{"formula": "Li2BiAsF12", "sg": "P-1, #2", "case": "ε_[001] = +0.5%, uniaxial", "xc": "SevenNet-l3i5 (machine-learned potential)", "E_strained − E_unstrained [meV/atom]": 0.025, "axial stress under uniaxial loading (tensile positive) [GPa]": 0.117}
{"formula": "B1 BaSe", "case": "ε_[111] = +3.6%, uniaxial", "xc": "PET-OMat-S (machine-learned potential)", "E_strained − E_unstrained [meV/atom]": 6.213, "axial stress under uniaxial loading (tensile positive) [GPa]": 1.547}
{"formula": "CoPt3Ni4Si8", "sg": "Cm, #8", "case": "ε_[001] = -0.5%, uniaxial", "xc": "SevenNet-0 (machine-learned potential)", "E_strained − E_unstrained [meV/atom]": 0.089, "axial stress under uniaxial loading (tensile positive) [GPa]": -0.411}
{"formula": "AlTaO4", "sg": "C2/m", "case": "+0.75% biaxial strain in the (001) plane", "xc": "DFT-PBE", "E_strained − E_unstrained [meV/atom]": 1.391, "mean biaxial stress (tension positive) [GPa]": 2.725}
{"formula": "TaZr2N3", "sg": "I4/mmm, #139", "case": "uniaxially strained by +4.5% along [100], zero transverse strain", "xc": "DFT-PBEsol", "remark": "doubtful", "E_strained − E_unstrained [meV/atom]": 30.41}
{"formula": "HfV2C2Si", "sg": "P3m1, #156", "case": "ε_biax = -3.6% in the (0001) plane, all other strains zero", "xc": "PET-OMat-S (machine-learned potential)", "E_strained − E_unstrained [meV/atom]": 43.08, "mean biaxial stress (tension positive) [GPa]": -17.20}
{"formula": "Fe2CoNi", "sg": "P4/mmm", "case": "-1% biaxial strain in the (100) plane", "xc": "MEAM (force field)", "E_strained − E_unstrained [meV/atom]": 0.454, "mean biaxial stress (tension positive) [GPa]": -0.599}
{"formula": "PdNiGe2", "sg": "Pmn21", "case": "+1% uniaxial strain along [100], other dimensions held", "xc": "PET-MAD-S 1.6 (machine-learned potential)", "E_strained − E_unstrained [meV/atom]": 0.704, "axial stress under uniaxial loading (tensile positive) [GPa]": 1.511}
{"formula": "Sb2Se2Te", "case": "2D sheet, biaxially strained in plane by +3%", "xc": "DFT-PBE", "E_strained − E_unstrained [meV/atom]": 13.10, "mean in-plane stress (σ_xx + σ_yy)/2 (negative in compression) [N/m]": 2.252}
{"formula": "VCrCl6", "case": "2D sheet, uniaxial strain ε_yy = -1%, y in-plane and ⊥ shortest lattice vector", "xc": "DFT-PBEsol", "remark": "doubtful: the cells may differ in a second way, such as a distortion that only some of them made, so their differences needn't come from the stated change", "E_strained − E_unstrained [meV/atom]": -0.334, "2D uniaxial stress σ (positive in tension) [N/m]": -0.195}
{"formula": "HgZnS2", "sg": "P3m1, #156", "case": "ε_biax = +2% in the (11-20) plane, all other strains zero", "xc": "Stillinger-Weber (force field)", "E_strained − E_unstrained [meV/atom]": 9.706, "mean biaxial stress (tension positive) [GPa]": 3.229}
{"formula": "ZrHf3O8", "sg": "C222, #21", "case": "biaxial ε_∥ = +1%, (010) plane", "xc": "DFT-PBEsol", "E_strained − E_unstrained [meV/atom]": 2.351, "mean biaxial stress (tension positive) [GPa]": 2.870}
{"formula": "TaMo3S5Se3", "sg": "P3m1, #156", "case": "biaxial ε_∥ = +3%, (0001) plane", "xc": "PET-OMat-S+D3(BJ) (machine-learned potential)", "E_strained − E_unstrained [meV/atom]": 24.85, "mean biaxial stress (tension positive) [GPa]": 6.867}
{"formula": "Ni4SiGeO8", "sg": "F-43m, #216", "case": "biaxial ε_∥ = -4.5%, (001) plane", "xc": "CHGNet 0.3.0 (machine-learned potential)", "E_strained − E_unstrained [meV/atom]": 29.25, "mean biaxial stress (tension positive) [GPa]": -11.87}
{"formula": "TaNbAsP", "sg": "Imm2, #44", "case": "ε_[100] = -1.5%, uniaxial", "xc": "PET-MAD-S 1.6 (machine-learned potential)", "E_strained − E_unstrained [meV/atom]": 2.696, "axial stress under uniaxial loading (tensile positive) [GPa]": -3.462}
{"formula": "CoCuGe2", "sg": "Pmn2_1, #31", "case": "biaxial ε_∥ = -1%, (100) plane", "xc": "SevenNet-0 (machine-learned potential)", "E_strained − E_unstrained [meV/atom]": 0.412, "mean biaxial stress (tension positive) [GPa]": -0.452}
{"formula": "cubic CsTlCl3", "sg": "Fm-3m", "case": "+1.5% uniaxial strain along [111]", "xc": "SevenNet-0 (machine-learned potential)", "E_strained − E_unstrained [meV/atom]": 0.180, "axial stress under uniaxial loading (tensile positive) [GPa]": 0.124}
{"formula": "TiSiC2", "sg": "P63mc", "case": "-3% uniaxial strain along [0001]", "xc": "LAK", "E_strained − E_unstrained [meV/atom]": 11.87, "axial stress under uniaxial loading (tensile positive) [GPa]": -10.68}
{"formula": "ZnIn2Se4", "sg": "I-4, #82", "case": "biaxial ε_∥ = -2%, (001) plane", "xc": "PET-OMAD-S (machine-learned potential)", "E_strained − E_unstrained [meV/atom]": 3.341, "mean biaxial stress (tension positive) [GPa]": -1.047}
{"formula": "K2LiVS4", "sg": "Fddd, #70", "case": "biaxial ε_∥ = -1%, (001) plane", "xc": "PET-MAD-S 1.6 (machine-learned potential)", "E_strained − E_unstrained [meV/atom]": 0.640, "mean biaxial stress (tension positive) [GPa]": -0.407}
{"formula": "RbLi4La", "sg": "P6/mmm, #191", "case": "ε_[0001] = -2%, uniaxial", "xc": "MACE-MPA-0 (machine-learned potential)", "E_strained − E_unstrained [meV/atom]": 0.616, "axial stress under uniaxial loading (tensile positive) [GPa]": -0.252}
{"formula": "NbWSe3S", "case": "2D sheet, biaxially strained in plane by +1.6%", "xc": "CHGNet 0.3.0 (machine-learned potential)", "E_strained − E_unstrained [meV/atom]": 5.400, "mean in-plane stress (σ_xx + σ_yy)/2 (negative in compression) [N/m]": 1.581}
{"formula": "NbWS4", "case": "2D sheet, biaxially strained in plane by +4%", "xc": "CHGNet 0.3.0 (machine-learned potential)", "E_strained − E_unstrained [meV/atom]": 31.39, "mean in-plane stress (σ_xx + σ_yy)/2 (negative in compression) [N/m]": 3.931}
{"formula": "Li2N2S3O3", "sg": "C2, #5", "case": "ε_[100] = +2%, uniaxial", "xc": "DFT (LDA)", "E_strained − E_unstrained [meV/atom]": 0.992, "axial stress under uniaxial loading (tensile positive) [GPa]": 1.235}
{"formula": "FeSi-type RuSi", "sg": "P213", "case": "-0.75% biaxial strain in the (001) plane", "xc": "CHGNet 0.3.0 (machine-learned potential)", "E_strained − E_unstrained [meV/atom]": -0.820, "mean biaxial stress (tension positive) [GPa]": 0.752}
{"formula": "Zn5S3SeTe", "sg": "R3m, #160", "case": "biaxial ε_∥ = -1.2%, (0001) plane", "xc": "Stillinger-Weber (force field)", "E_strained − E_unstrained [meV/atom]": 3.905, "mean biaxial stress (tension positive) [GPa]": -2.321}
{"formula": "In2GaAlN4", "sg": "Pc", "case": "+0.8% biaxial strain in the (001) plane", "xc": "PET-OMat-S+D3(BJ) (machine-learned potential)", "E_strained − E_unstrained [meV/atom]": 1.849, "mean biaxial stress (tension positive) [GPa]": 2.731}
{"formula": "W3MoO12", "sg": "P4, #75", "case": "ε_biax = -1.5% in the (001) plane, all other strains zero", "xc": "DFT-PBEsol", "E_strained − E_unstrained [meV/atom]": 3.806, "mean biaxial stress (tension positive) [GPa]": -2.684}
{"formula": "In6Te3Se2S", "sg": "Cm, #8", "case": "applied [010]–[001] shear of +3.38%", "xc": "MACE-MPA-0+D3(BJ) (machine-learned potential)", "E_strained − E_unstrained [meV/atom]": 0.806, "stress in shear [GPa]": 0.245}
{"formula": "HfZr3O8", "sg": "P-4m2", "case": "+4.5% shear strain between [001] and [110]", "xc": "MACE-MPA-0 (machine-learned potential)", "E_strained − E_unstrained [meV/atom]": -1.410, "stress in shear [GPa]": -0.054}
{"formula": "NiO", "sg": "R-3m, #166", "case": "ε_[0001] = +2.4%, uniaxial", "xc": "rigid-ion Morse (force field)", "E_strained − E_unstrained [meV/atom]": 4.838, "axial stress under uniaxial loading (tensile positive) [GPa]": 7.112}
{"formula": "ScGaAl2P4", "sg": "P4/mmm, #123", "case": "biaxial ε_∥ = +2%, (001) plane", "xc": "GFN1-xTB (tight binding)", "E_strained − E_unstrained [meV/atom]": 7.700, "mean biaxial stress (tension positive) [GPa]": 3.473}